Computed values

1. Lu3YO6 [R3], temperature: 300: Boltzmann equation in r²SCAN smallest principal value of the lattice thermal conductivity tensor at 300 K from the Boltzmann transport equation with r²SCAN 10.93 W/(m·K), κL anisotropy (max/min) at 300 K from the r²SCAN phonon BTE 1.07, average phonon linewidth-to-frequency ratio at 300 K from the Boltzmann transport equation with r2SCAN 1.70 %, coherence fraction κC/(κP + κC) at 300 K from r2SCAN BTE calculations 2.00 %